We ran r²SCAN's bands fitted to HSE06's (with spin-orbit coupling) on BaSn5S6 (Pmn2_1, orthorhombic) (temperature: 600, bands: hse06, carriers: holes, doping: 19) and found that its band gap of the bands used, in HSE06 with spin-orbit coupling is 1.56 eV.
We ran r²SCAN's bands fitted to HSE06's (with spin-orbit coupling) on Ba4PdP2 (I-42d, tetragonal) (temperature: 600, bands: hse06, carriers: electrons, doping: 19) and found that its band gap of the bands used, in HSE06 with spin-orbit coupling is 1.00 eV.
We ran r²SCAN's bands fitted to HSE06's (with spin-orbit coupling) on Cu2SiTe3 (Cc, monoclinic) (temperature: 900, bands: hse06, carriers: holes, doping: 19) and found that its band gap of the bands used, in HSE06 with spin-orbit coupling is 0.83 eV.
We ran r²SCAN's bands fitted to HSE06's (with spin-orbit coupling) on Ba3LaBi3 (R3c, rhombohedral) (temperature: 900, bands: hse06, carriers: holes, doping: 19) and found that its band gap of the bands used, in HSE06 with spin-orbit coupling is 0.42 eV.
When Cu4CdZnSn2S8 (P-42m, tetragonal) is calculated with r²SCAN's bands fitted to HSE06's (with spin-orbit coupling), the band gap of the bands used, in HSE06 with spin-orbit coupling is 1.23 eV.
We ran r²SCAN's bands fitted to HSE06's (with spin-orbit coupling) on AuAlTe2 (I-42d, tetragonal) (temperature: 600, bands: hse06, carriers: holes, doping: 19) and found that its band gap of the bands used, in HSE06 with spin-orbit coupling is 1.26 eV.
When Cu4WO5 (I-4, tetragonal) (temperature: 600, bands: hse06, carriers: holes, doping: 19) is calculated with r²SCAN's bands fitted to HSE06's (with spin-orbit coupling), the band gap of the bands used, in HSE06 with spin-orbit coupling is 1.85 eV.
We ran r²SCAN's bands fitted to HSE06's (with spin-orbit coupling) on AgCuB2Se4 (P222_1, orthorhombic) (temperature: 900, bands: hse06, carriers: electrons, doping: 19) and found that its band gap of the bands used, in HSE06 with spin-orbit coupling is 2.41 eV.
When CdZnSb3As (P4_1, tetragonal) is calculated with r²SCAN's bands fitted to HSE06's (with spin-orbit coupling), the band gap of the bands used, in HSE06 with spin-orbit coupling is 0.68 eV.
We ran r²SCAN's bands fitted to HSE06's (with spin-orbit coupling) on I-copper tungsten selenide (temperature: 900, bands: hse06, carriers: electrons, doping: 19) and found that its band gap of the bands used, in HSE06 with spin-orbit coupling is 2.02 eV.
We ran r²SCAN's bands fitted to HSE06's (with spin-orbit coupling) on ilmenite-type ZnGeO3 (R-3) (temperature: 300, bands: hse06, carriers: electrons, doping: 19) and found that its band gap of the bands used, in HSE06 with spin-orbit coupling is 4.42 eV.
We ran r²SCAN's bands fitted to HSE06's (with spin-orbit coupling) on Ba2ZrTe2Se2 (Pbam) (temperature: 900, bands: hse06, carriers: electrons, doping: 19) and found that its band gap of the bands used, in HSE06 with spin-orbit coupling is 1.07 eV.
When Na2ZnPbSn4 (Cc, monoclinic) (temperature: 600, bands: hse06, carriers: holes, doping: 19) is calculated with r²SCAN's bands fitted to HSE06's (with spin-orbit coupling), the band gap of the bands used, in HSE06 with spin-orbit coupling is 0.49 eV.
We ran r²SCAN's bands fitted to HSE06's (with spin-orbit coupling) on Au3ScO6 (P-1, triclinic) (temperature: 900, bands: hse06, carriers: electrons, doping: 19) and found that its band gap of the bands used, in HSE06 with spin-orbit coupling is 2.52 eV.
When LiMg2InSb4 (Pc, monoclinic) (temperature: 600, bands: hse06, carriers: holes, doping: 19) is calculated with r²SCAN's bands fitted to HSE06's (with spin-orbit coupling), the band gap of the bands used, in HSE06 with spin-orbit coupling is 0.79 eV.
When Th3P4-type Th3As4 (temperature: 600, bands: hse06, carriers: electrons, doping: 19) is calculated with r²SCAN's bands fitted to HSE06's (with spin-orbit coupling), the band gap of the bands used, in HSE06 with spin-orbit coupling is 0.43 eV.